Computed values

Q: What does r2SCAN+rVV10 give for KCaTbBr6 (space group P-31c)?
A: The E(VB) − E(VB−1) is 0.00 eV.

Q: What does r2SCAN+rVV10 give for CsAt (space group Pm-3m)?
A: The E(VB) − E(VB−1) is 0.72 eV.

Task: estimate the r2SCAN meta-GGA result for Ca5(PO4)3Cl (space group P63/m).
Answer: E(VB) − E(VB−1) 0.00 eV

Q: What does r2SCAN meta-GGA give for Li2AlCO7P (space group P2_1/m)?
A: The E(VB) − E(VB−1) is 0.04 eV.

Q: What does r2SCAN meta-GGA give for wurtzite-derived WZn3N4?
A: The E(VB) − E(VB−1) is 0.42 eV.

Task: estimate the r2SCAN meta-GGA result for Bi2LaLi3 (space group P-3m1).
Answer: E(VB) − E(VB−1) 0.05 eV

Q: What does r2SCAN meta-GGA give for Ca3SeO6 (space group R-3)?
A: The E(VB) − E(VB−1) is 0.01 eV.

Q: What does r2SCAN+U give for ZnNiPt2O6 (space group Cmmm)?
A: The E(VB) − E(VB−1) is 0.99 eV.

Task: estimate the r2SCAN meta-GGA result for scheelite-type TcKO4.
Answer: E(VB) − E(VB−1) 0.00 eV

Task: estimate the r2SCAN+rVV10 result for K4ZnP2 (space group R-3m).
Answer: E(VB) − E(VB−1) 0.00 eV

Q: What does r2SCAN meta-GGA give for CsHF3 (space group P2_1/c)?
A: The E(VB) − E(VB−1) is 0.00 eV.

Q: What does r2SCAN meta-GGA give for Ti3AlNaO8 (space group Cm)?
A: The E(VB) − E(VB−1) is 0.19 eV.

Q: What does r2SCAN+rVV10 give for RbSH (space group R3m)?
A: The E(VB) − E(VB−1) is 0.00 eV.

Q: What does r2SCAN meta-GGA give for Li3Rb2F5 (space group Ibam)?
A: The E(VB) − E(VB−1) is 0.00 eV.

Task: estimate the r2SCAN+rVV10 result for C9H19AlN2 (space group Pmmn).
Answer: E(VB) − E(VB−1) 0.27 eV

Task: estimate the r2SCAN+rVV10 result for RuHo4Br5 (space group P4_2/nnm).
Answer: E(VB) − E(VB−1) 0.01 eV

Q: What does r2SCAN+rVV10 give for RbAuSe2 (space group Cmcm)?
A: The E(VB) − E(VB−1) is 0.07 eV.

Q: What does r2SCAN+rVV10 give for InBa3Se4Cl (space group I4/mcm)?
A: The E(VB) − E(VB−1) is 0.00 eV.

Task: estimate the r2SCAN meta-GGA result for cubic perovskite TiBaO3.
Answer: E(VB) − E(VB−1) 0.00 eV

Task: estimate the r2SCAN+rVV10 result for Ag2CeCs2Te4 (space group C2/m).
Answer: E(VB) − E(VB−1) 0.26 eV

Q: What does r2SCAN meta-GGA give for AuCe4N4Br3 (space group Amm2)?
A: The E(VB) − E(VB−1) is 0.30 eV.

Q: What does r2SCAN+rVV10 give for AuCs3HF (space group P2_1/m)?
A: The E(VB) − E(VB−1) is 0.00 eV.

Q: What does r2SCAN meta-GGA give for Na3TlP2O8 (space group C2/m)?
A: The E(VB) − E(VB−1) is 0.19 eV.

Q: What does r2SCAN+rVV10 give for Ba3Sb2 (space group R-3c)?
A: The E(VB) − E(VB−1) is 0.00 eV.

Q: What does r2SCAN+rVV10 give for PaOTeBr (space group R3m)?
A: The E(VB) − E(VB−1) is 0.00 eV.

Task: estimate the r2SCAN+rVV10 result for Zn2PbCs2Se4 (space group C2/m).
Answer: E(VB) − E(VB−1) 0.69 eV

Task: estimate the r2SCAN+rVV10 result for Ca2SiTe4 (space group Pnma).
Answer: E(VB) − E(VB−1) 0.00 eV

Task: estimate the r2SCAN+rVV10 result for In2BaCs2Br6 (space group C2/m).
Answer: E(VB) − E(VB−1) 0.79 eV

Q: What does r2SCAN+rVV10 give for C10H18MgN12O6 (space group P-1)?
A: The E(VB) − E(VB−1) is 0.05 eV.

Task: estimate the r2SCAN+rVV10 result for PmK3Sb2Te6 (space group C2/m).
Answer: E(VB) − E(VB−1) 0.14 eV

Task: estimate the r2SCAN+rVV10 result for GaIn2I3 (space group Immm).
Answer: E(VB) − E(VB−1) 0.83 eV

Task: estimate the r2SCAN+rVV10 result for Fe(C4H4N8)(SCN)2·2H2O (space group P-1).
Answer: E(VB) − E(VB−1) 0.05 eV